DFT results

crystal; symmetry; case; method; remark; result
4H-SiC; P63mc; Be on Si's site next to Ti on Si's site, 4H polytype, charge 0, spin 1, on the hexagonal site of Si and the quasi-cubic site of Si, about Cs symmetry, nucleus: Ti with 4 C at 1.99 to 2.06 Å, part of the defect, 4.33 Å from the atom with the most spin; DFT-HSE06; "transition-metal guests' couplings missed their lab check; the orbital term is left out, and may be large"; dipolar hyperfine constant T for ⁴⁷Ti (A∥ = a_iso + 2T) -1.95 MHz
Ir(CH2CHCH2)(CO)3 + CH4 → IrH(CH2CHCH2)(CH3)(CO)3 (gas phase, oxidative addition); -; -; PW6B95-D3(BJ)//ωB97X-D3(BJ); the same calculation in ωB97M-V missed its lab check on transition metals' reaction enthalpies; enthalpy of reaction at 298 K 80.4 kJ mol⁻¹
GaAs(110) (clean surface); -; "surface Ga atom (bonded to 3 As, and to O of the adsorbate; 0.5 Å below the adsorbate-free surface's top heavy atom) beside intact adsorbed H2O2, coverage 0.74 per nm²"; PBEsol ΔSCF on r2SCAN+rVV10 geometries; "its lab check passed, but had no case like this; at best metastable, as a reacted form is lower"; Ga 2p3/2 core-level shift with respect to the substrate line 0.19 eV
(010)-oriented β-Ga2O3 with a hydroxylated surface, 5.8 terminal and 5.8 bridge-bonded OH per nm²; -; reaction O-H* + Sn(OMe)4 → O-Sn(OMe)3* + MeOH (first ligand exchange), 1.37 nm² cell; transition-state theory on RPBE//r2SCAN+rVV10; "r2SCAN+rVV10 missed its lab check on barriers; a higher saddle may lie on the way; other bonds change too; the products lie above the transition state"; "log10 of the surface reaction rate constant in s⁻¹, starting from the adsorbed state, at 100 °C 9.6; log10 of the surface reaction rate constant in s⁻¹, starting from the adsorbed state, at 200 °C 10.4; log10 of the surface reaction rate constant in s⁻¹, starting from the adsorbed state, at 300 °C 10.9; log10 of the surface reaction rate constant in s⁻¹, starting from the adsorbed state, at 400 °C 11.3"
amorphous gallium-zinc oxide (1:5 Ga:Zn); -; "Ga atom (bonded to 4 O; 3.70 Å from the defect) at interstitial H (charge -1; as H on metal; nearest metals Zn at 1.6 Å, Zn at 1.7 Å, Zn at 2.5 Å, Zn at 3.0 Å and Ga at 3.0 Å)"; DFT-r2SCAN; "such values missed their lab check; a learned potential made the glass; usually not the lowest form at this charge; includes a lasting rearrangement of the glass"; "⁷¹Ga C_Q -12.6 MHz; asymmetry η_Q of the quadrupole coupling tensor 0.42"
c-boron nitride; -; (C_N + V_B) complex, charge -1, spin 1/2, about Cs symmetry, nucleus: N with 3 B at 1.48 to 1.50 Å, 2.76 Å from the atom with the most spin; DD-PBE0 on HSE06 geometries; -; "isotropic part of the nitrogen-14 hyperfine tensor -12.4 MHz; nitrogen-14 anisotropic hyperfine parameter (A∥ − a)/2 -2.88 MHz; C_Q(¹⁴N) -2.45 MHz; Voronoi spin population of the atom -0.046 electrons"
Si3N4; -; recoiling Si atom, β-Si3N4 structure, bonded to 4 N, 182-atom cell at 0 K, kicked along [-0.54 0.06 0.49 -1], 34° from pointing at a bonded neighbour, on a line that passes 0.3 Å from the Si atom 3.0 Å ahead, one trajectory after a recoil of 97.2 eV; r2SCAN molecular dynamics; -; "number of displaced atoms remaining (interstitial, off-site or antisite) 4; number of replacement atoms (excluding antisites) 0.00; final displacement of the primary knock-on atom 2.2 Å"
monoclinic hafnium(IV) oxide; -; (N_O + Ta_Hf) complex, on the O site with 3 Hf neighbours at a mean 2.08 Å, net spin 1 μB at charge +3 and 0 μB at charge +2, in a metastable form at charge +3; DFT-r2SCAN; "one charge is never the lowest (negative U); the pair isn't bound at some charges"; "mass-weighted lattice relaxation ΔQ between the +3 and +2 charge states 2.61 amu^½ Å; largest shift in atomic position between the relaxed +3 and +2 charge states 0.16 Å"